* Hf4Si3GeS4 (No. 121): DFT-PBEsol polycrystalline transverse sound velocity 3.438 km/s, Debye temperature from elastic constants 446.6 K
* AuIr (No. 187): BLYP magnetization M 0.17 Bohr magnetons per atom
* fluorite-type barium chloride: DFT-PBEsol ρ 3.636 g cm⁻³, average nearest-neighbour interatomic distance 3.137 Å, a 7.246 Å, average distance from the Cl site to its 4 nearest neighbors 3.137 Å; vs measured: a = 7.34 Å (fluorite); BaCl2 (α, Pnma): density = 3.86 g/cm³
* SiGe (Imm2): PET-MAD-S 1.6 (machine-learned potential) formation energy 0.12 eV/atom